DFT results

LAK on r2SCAN geometries gives an In atom (neighbours O at 2.05, 2.05, 2.06, 2.21 and 2.30 Å; nearest metal Zn at 3.12 Å; 2.61 Å from the defect) at interstitial H (charge +1; as a hydroxyl; nearest metals In at 2.6 Å, In at 2.7 Å, In at 2.7 Å, Zn at 2.7 Å and Zn at 3.6 Å) in amorphous InGaZnO<sub>4</sub> with a low mass density of 5.24 g cm⁻³ (remark: such values missed their lab check, which had only other elements; a learned potential made the glass) a QCC C_Q for In-115 of -227 MHz and an asymmetry parameter η of the electric field gradient tensor of 0.73.
RPBE on rescaled r2SCAN geometries predicts that a free-standing (110) nanofilm (thickness 0.71 nm) of CuAl<sub>2</sub> in I4/mcm (7 atomic planes, both surfaces ending in Al 0.77 Å above the adjacent Cu plane as cut) (remark: this method missed its lab check on elements' work functions) has a workfunction ϕ of 4.36 eV.
PBE0-D3(BJ)//ωB97X-D3(BJ) predicts that the gas-phase dissociation InMe(OH)2 → In(OH)2 + CH3 (remark: not checked against measurements) has a BDE(0 K) of 2.54 eV.
transition-state theory on rev-vdW-DF2//r2SCAN+rVV10 gives the reaction PH2C(CH3)3(g) → PHC(CH3)3* + H* (dissociative adsorption) at the two atoms of one dimer (bare Si and bare Si) on Si(001)-(2×1):H surface, apart from the reacting sites (2.36 nm² simulation cell) (remark: r2SCAN+rVV10 missed its lab check on barriers) a lg(k/s⁻¹), adsorbed state → TS, at 400 °C of 9.3, a lg(k/s⁻¹), adsorbed state → TS, at 600 °C of 10.1, a lg(k/s⁻¹), adsorbed state → TS, at 800 °C of 10.7 and a lg(k/s⁻¹), adsorbed state → TS, at 1000 °C of 11.1.
r2SCAN+rVV10 gives a surface Si atom (bonded to 4 Ni and Si, and to I of the adsorbate; level with the adsorbate-free surface's top heavy atom; one of 2 alike) beside reacted SiI4 (split into I2Si (on Ni and Si) and 2 × I (on Ni and Si)) on bare NiSi(010), in the setting Pnma, whose b is the shortest axis (coverage 0.89 per nm²) (remark: the thin slab distorts; the surface is metastable, as it has a lower form; other products may be lower) a smallest bonded Si–Ni distance of 2.26 angstrom, a Si-Ni bond length (max) of 2.37 angstrom, an interatomic distance between bonded Si atoms of 2.51 angstrom and a Si–I bond length to the adsorbate of 2.72 angstrom.
DFT-HSE06 predicts that vacant O site near the junction of Al<sub>2</sub>O<sub>3</sub> with the (001) surface of Si (0.2 Å into the amorphous Al2O3 from interface 1, the upper (001) face of Si against Al2O3, total charge 0, reaction: among the atoms of the O vacancy + H2, a step that breaks Si-Si, Al-O, O-Al, O-Al and H-H and forms Si-H, Si-H, Si-H and Al-H) (remark: one path at one site in one model; not checked against measurements) has a ΔE<sub>IS</sub> vs. neutral site + H<sub>2</sub>(g) of 0.31 eV and an energy of the reaction-path end point relative to the neutral site and H<sub>2</sub> at infinite separation of 0.90 eV.
DFT-r2SCAN predicts that substitutional N on the O site in amorphous Ga-Zn-O (Ga:Zn = 1:2) (on the site of a host O formerly bound to Zn (1.96 Å), Zn (1.97 Å), Zn (1.99 Å) and Zn (2.00 Å)) (remark: a learned potential made the glass; not checked against measurements, and a related check on crystals missed; one site in one model) has a (1+/1−) CTL above the VBM of 0.48 eV.
TASK on r2SCAN geometries predicts that β-Ga2O3 (C2/m) with Tl on 8.33% of the Ga sites (3.2×10²¹ cm⁻³) (periodic array of neutral dopants, site beside 6 O, at the undoped r2SCAN lattice, site symmetry m, no spin-orbit coupling) (remark: not checked against measurements) has a free carriers per dopant in the host bands of 0.00.
harmonic transition-state theory on rev-vdW-DF2 gives the reaction RuCl2(CO)2* → RuCl2(CO)* + CO* on Ru/Si-terminated CsCl-type RuSi(110) (remark: this method missed its lab check on barriers; further bonds break past the saddle) a decadic logarithm of the forward rate coefficient in s⁻¹ at 200 °C of 5.3, a decadic logarithm of the forward rate coefficient in s⁻¹ at 300 °C of 6.6, a decadic logarithm of the forward rate coefficient in s⁻¹ at 400 °C of 7.6 and a log10 of the reverse rate constant in s⁻¹ at 300 °C, per site at unit coverages of 6.1.
r2SCAN+rVV10 predicts that the reaction HCl(g) → Cl(surface) + 1/2 H2(g) on TaN(100) slab (cubic polymorph), initially bare, with Cl surface coverage of 5.2 atoms per square nanometre (in-plane supercell area: 0.77 nm2) (remark: not checked against measurements; r2SCAN+rVV10's magnetism here may be an artefact; the starting surface has a lower form) has a coverage-averaged reaction energy, 0 → this coverage of -2.05 eV.
scalar-relativistic ωB97M-V gives an isolated pair of neutral Li and Ni atoms (lowest electronic state found, classical scattering by the repulsive part of the potential, by centre-of-mass energy) (remark: not checked against measurements) a momentum-transport cross section for collisions at 100 eV of 1.42 Å², a momentum-transport cross section for collisions at 300 eV of 0.730 Å², a momentum-transport cross section for collisions at 1000 eV of 0.301 Å² and a momentum-transport cross section for collisions at 3000 eV of 0.117 Å².
PBEsol ΔSCF on r2SCAN+rVV10 geometries gives a Si atom (in C3H9Si; bonded to 3 C, and to O of the surface) of the adsorbed product of the step O-H* + SiMe3(NMe2) → O-SiMe3* + HNMe2 on hydroxylated hexagonal La<sub>2</sub>O<sub>3</sub>(0001) with a surface OH concentration of 10.0 × 10¹⁴ cm⁻² (coverage = 0.83/nm2) (remark: its lab check passed, but had no case like this; one of several forms of this termination; the surface is metastable, as it has a lower form; the product may have lower forms; a little less sure, as it converged slowly) a Si 2p3/2 binding energy (referenced to the vacuum level of the adsorbate-free surface, calibrated to one measured line) of 104.43 eV.
LAK predicts that Rh<sub>3</sub>Te<sub>2</sub> in Cmcm (r2SCAN-relaxed structure, a < c < b) has a Sharvin conductance per unit area through the (111) plane of 0.579 ×10¹⁵ S/m².
DFT-HSE06 gives interstitial F in monoclinic As2Se3 in P21/c (with the pure elements as reservoirs) (remark: a lower state may be missing; the guest may have taken a host atom's site; not checked against measurements) a formation energy at the VBM for charge state +3 of -2.29 eV.
DFT-HSE06 gives the point defect Sn<sub>Al</sub> in corundum (Al<sub>2</sub>O<sub>3</sub>) (ground-state structure at each charge state q) (remark: not checked against measurements) a change in defect formation energy at -1.5% volumetric strain under hydrostatic deformation, charge state -1, Fermi level at the VBM of 410 meV, a change in defect formation energy at +1.5% volumetric strain under hydrostatic deformation, charge state -1, Fermi level at the VBM of -405 meV, a formation enthalpy change of the defect in charge state -1 with -2% equibiaxial strain in the (001) plane, Fermi energy at the valence-band edge of 1089 meV, a formation enthalpy change of the defect in charge state -1 with +2% equibiaxial strain in the (001) plane, Fermi energy at the valence-band edge of -1241 meV, a change in defect formation energy at -1% strain under uniaxial stress along [100], charge state -1, Fermi level at the VBM of 182 meV and a change in defect formation energy at +1% strain under uniaxial stress along [100], charge state -1, Fermi level at the VBM of -226 meV.
LC-ωPBE-D3(BJ)/SMD//B3LYP-D4 gives the aqueous cleavage of the Si-O bond of Si(OH)3-OSi(OH)3 (a cluster model of SiO2) by water (3 further explicit waters, in pure water, associative path) (remark: this method missed its lab check) a Gibbs free energy of the reactant complex relative to the separated reactants at 25 °C of 2.1 kJ mol⁻¹, a Gibbs free energy change for forming the intermediate adduct from the separated reactants at 25 °C of 78.9 kJ mol⁻¹ and a relative Gibbs energy of the post-reaction complex (25 °C, separated reactants as zero) of 16.3 kJ mol⁻¹.